First-principles data

- thortveitite (scandium disilicate), Zn atom occupying a Si lattice site, substituted fraction x = 1/8: PBEsol+SOC net μ_spin per cell 2 μB, largest local magnetic moment (spin contribution) 0.542 μB, max. abs. orbital moment on a single atom 0.006 μB
- Nb5Si3 (Fmmm), Bi substituting for Nb (4-fold site), 1 in 20: mBEEF density of states within about 0.4 eV of the Fermi energy 0.477 states/eV per atom
- Hf4S3Se3Te2 (Cm, No. 8): HSE06+D3(BJ) (remark: doubtful) density of states within about 0.4 eV of the Fermi energy 0.114 states/eV per atom
- Ag2In5Sn(0 1 0) surface (Cm, No. 8), 4.8-Å-thick slab: HSEsol (remark: doubtful: it includes the strain energy of another functional's geometry) surface energy per unit area 0.6 J m⁻²
- BaAl4SeS6 (Pm), close pair: DFT (r2SCAN) defect–defect interaction energy (negative if attractive) 0.000 eV
- Mo2S2SeTe (C2/m, No. 12): MACE-MPA-0+D3(BJ) (machine-learned potential) wavenumber of the lowest-lying optical phonon at the Brillouin zone centre (negative if imaginary) 18.38 1/cm
- CaTaGe (P4/nmm, No. 129), neutral Ta-site vacancy, supercell of 24 atoms: hybrid DFT (HSE06) density of states within about 0.4 eV of the Fermi energy 0.497 states/eV per atom
- Ba3SrSn2O8 (Cm, No. 8): DFT (PBEsol) mean Sr–neighbor distance (8 nearest neighbors) 2.754 Å, mean Ba–neighbor distance (8 nearest neighbors) 2.821 Å
- ZrCu2Sn (P63/mmc, No. 194), Hf atom occupying a Zr lattice site, substituted fraction x = 1/8: DFT (r2SCAN) substitution energy E_sub 0.4 eV
- MgLaSc2Pd4(11-20) surface (R-3m, No. 166), 9.1-Å-thick slab: hybrid DFT (HSE06) electron work function 3.5 eV
- Pt2Ni5 (C2/m, No. 12): MEAM (force field) arithmetic mean of the Voigt and Reuss shear moduli 79.61 GPa, E_VRH 211.8 GPa, Poisson's ratio (Hill) 0.330, aggregate compressional wave velocity V_P 4.852 km/s, aggregate shear-wave velocity V_S 2.442 km/s, Debye temperature (elastic) 354.6 K
- Ag2Al3(10-11) surface (R-3m, No. 166), 5.1-Å-thick slab: PET-MAD-S 1.6 (machine-learned potential) surface energy per unit area 1.0 J m⁻²
- Ga4B2P4SbAs (C222, No. 21): DFT (r2SCAN) E_f -0.1 eV/atom
- CaTi2O4-type magnesium aluminate, B atom occupying an Al lattice site, substituted fraction x = 1/12: hybrid DFT (HSE06) computed largest energy gap near the Fermi level 6.610 eV, computed energy gap between occupied and unoccupied states 6.610 eV
- Ta2TiW3Mo10 (Pmmm, No. 47): DFT (PBEsol) cell volume per atom 16 Å3/atom
- Ir3PtGe4 (Pm, No. 6), neutral Ge self-interstitial, supercell of 32 atoms: DFT (r2SCAN) density of states within about 0.4 eV of the Fermi energy 0.178 states/eV per atom
- jimboite (Mn3B2O6), Se atom occupying an O lattice site (site 1 of 2), substituted fraction x = 1/24: DFT (PBEsol) (remark: not the ground state) net μ_spin per cell 60 μB, largest local magnetic moment (spin contribution) 4.324 μB
- Pt7Ag (Fm-3m), neutral Pt vacancy (next to 2 Ag and 10 Pt), 32-atom cell, Ag-rich: TM (remark: doubtful: it includes the strain energy of another functional's geometry) energy of formation 1.8 eV
- Hf2TaS5Te (P3m1, No. 156), neutral Hf self-interstitial, supercell of 36 atoms: r²SCAN+D3(BJ) density of states within about 0.4 eV of the Fermi energy 0.280 states/eV per atom
- CaInO2Cl (C2/m, No. 12): DFT (LDA) m_e* 0.39 m_e
- aluminum selenide(1 1 0) surface (Imm2, No. 44), 7.3-Å-thick slab: hybrid DFT (HSE06) computed minimum direct band gap 3.425 eV [lab value: bulk Al2Se3 (defect wurtzite, P63mc): band gap 3.1 eV (300 K)]
- Mo3S5Te, Se atom occupying a S lattice site (site 3 of 5) in a sheet, substituted fraction x = 1/15: DFT (PBEsol) computed largest energy gap near the Fermi level 1.657 eV, computed energy gap between occupied and unoccupied states 1.657 eV
- Fe7Pt3Ni2 (P2/m), Co substituting for Fe (site 4 of 5), 1 in 14: DFT (PBEsol) density of states within about 0.4 eV of the Fermi energy 0.954 states/eV per atom, spin polarisation in the vicinity of the Fermi level -37.31 %, net μ_spin per cell 41.55 μB, largest local magnetic moment (spin contribution) 2.777 μB
- V6Ga2C (I4/mmm, No. 139): r²SCAN+SOC density of states within about 0.2 eV of the Fermi energy 0.789 states/eV per atom